Simulation summary

We ran DFT (LDA) on polar orthorhombic (Pca21) ZrO₂ with Si on 6.25% of the cation sites (coherently strained (111) film, 0% biaxial, disorder represented by one Zr₃₀Si₂O₆₄ quasirandom cell, single ferroelectric domain, 1-axis long, 3-axis parallel to the fluorite-referenced polarization) (remark: not checked against measurements) and found that its elastic stiffness C44 is 74 GPa, its elastic stiffness C55 is 46 GPa and its elastic stiffness C66 is 95 GPa.
When Pca2₁ ZrO₂ with 6.25% Gd on cation sites, compensated by vacancies on 1.56% of O sites (coherently strained (001) film, +2% biaxial, disorder represented by one Zr₃₀Gd₂O₆₃ quasirandom cell, single ferroelectric domain, 1-axis long, 3-axis parallel to the fluorite-referenced polarization) is calculated with DFT (r2SCAN) (remark: not checked against measurements), the elastic stiffness C44 is 71 GPa, the elastic stiffness C55 is 52 GPa and the elastic stiffness C66 is 83 GPa.
We ran DFT (r2SCAN) on HfO₂, polar orthorhombic phase (Pca21) ((011) film, equibiaxial strain -1%, single domain, long axis labelled 1, polarization axis labelled 3 with its sense taken from the fluorite parent) (remark: not checked against measurements) and found that its elastic stiffness C44 is 98 GPa, its elastic stiffness C55 is 101 GPa and its elastic stiffness C66 is 144 GPa.
When polar orthorhombic (Pca21) HfO₂ with Nb on 12.5% of the cation sites and N on 6.25% of the anion sites (zero stress, single Hf₂₈Nb₄O₆₀N₄ SQS, single domain, axis 1 ∥ long axis, axis 3 ∥ P (fluorite reference)) is calculated with r2SCAN+rVV10 (remark: not checked against measurements), the elastic stiffness C44 is 95 GPa, the elastic stiffness C55 is 96 GPa and the elastic stiffness C66 is 139 GPa.
We ran DFT (LDA) on polar Pca2₁ HfO₂ with cation-site fractions of 6.25% Sc and 6.25% Nb (zero stress, single Hf₂₈Sc₂Nb₂O₆₄ SQS, single domain, axis 1 ∥ long axis, axis 3 ∥ P (fluorite reference)) (remark: not checked against measurements) and found that its elastic stiffness C44 is 94 GPa, its elastic stiffness C55 is 99 GPa and its elastic stiffness C66 is 141 GPa.
We ran DFT-PBEsol on polar orthorhombic (Pca21) HfO₂ with C on 3.12% of the cation sites (zero stress, single Hf₃₁CO₆₄ SQS, single domain, axis 1 ∥ long axis, axis 3 ∥ P (fluorite reference)) (remark: not checked against measurements) and found that its elastic stiffness C44 is 83 GPa, its elastic stiffness C55 is 84 GPa and its elastic stiffness C66 is 120 GPa.
When Pca2₁ HfO₂ with 12.5% Lu on cation sites, compensated by vacancies on 3.12% of O sites (zero stress, single Hf₂₈Lu₄O₆₂ SQS, single domain, axis 1 ∥ long axis, axis 3 ∥ P (fluorite reference)) is calculated with hybrid DFT (HSE06) (remark: not checked against measurements), the elastic stiffness C44 is 80 GPa, the elastic stiffness C55 is 60 GPa and the elastic stiffness C66 is 104 GPa.
When Pca2₁ Hf₀.₅Zr₀.₅O₂ with 12.5% Gd on cation sites, compensated by vacancies on 3.12% of O sites (coherently strained (001) film, -2% biaxial, disorder represented by one Hf₁₄Zr₁₄Gd₄O₆₂ quasirandom cell, single ferroelectric domain, 1-axis long, 3-axis parallel to the fluorite-referenced polarization) is calculated with DFT (LDA) (remark: not checked against measurements), the elastic stiffness C44 is 69 GPa, the elastic stiffness C55 is 69 GPa and the elastic stiffness C66 is 104 GPa.
We ran DFT (LDA) on polar orthorhombic (Pca21) HfO2 with Ti on 6.25% of the cation sites ((111) film at +2% biaxial strain, one quasi-random Hf30Ti2O64 cell, single domain, axis 1 the long one and 3 along the polarization as counted from fluorite) (remark: not checked against measurements) and found that its elastic stiffness C44 is 86 GPa, its elastic stiffness C55 is 70 GPa and its elastic stiffness C66 is 122 GPa.
When polar orthorhombic (Pca21) Hf₀.₅Zr₀.₅O₂ with Ti on 6.25% of the cation sites (coherently strained (001) film, +2% biaxial, disorder represented by one Hf₁₅Zr₁₅Ti₂O₆₄ quasirandom cell, single ferroelectric domain, 1-axis long, 3-axis parallel to the fluorite-referenced polarization) is calculated with DFT-PBEsol (remark: not checked against measurements), the elastic stiffness C44 is 77 GPa, the elastic stiffness C55 is 56 GPa and the elastic stiffness C66 is 95 GPa.
We ran hybrid DFT (HSE06) on Pca2₁ HfO₂ with 12.5% Al on cation sites, compensated by vacancies on 3.12% of O sites (zero stress, single Hf₂₈Al₄O₆₂ SQS, single domain, axis 1 ∥ long axis, axis 3 ∥ P (fluorite reference)) (remark: not checked against measurements; a more distorted form of the stress-free polar phase is lower) and found that its elastic stiffness C44 is 85 GPa, its elastic stiffness C55 is 28 GPa and its elastic stiffness C66 is 85 GPa.
When Pca2₁ ZrO₂ with 12.5% Y on cation sites, compensated by vacancies on 3.12% of O sites (coherently strained (111) film, 0% biaxial, disorder represented by one Zr₂₈Y₄O₆₂ quasirandom cell, single ferroelectric domain, 1-axis long, 3-axis parallel to the fluorite-referenced polarization) is calculated with DFT-PBEsol (remark: not checked against measurements; a more distorted form of the stress-free polar phase is lower), the elastic stiffness C44 is 66 GPa, the elastic stiffness C55 is 64 GPa and the elastic stiffness C66 is 94 GPa.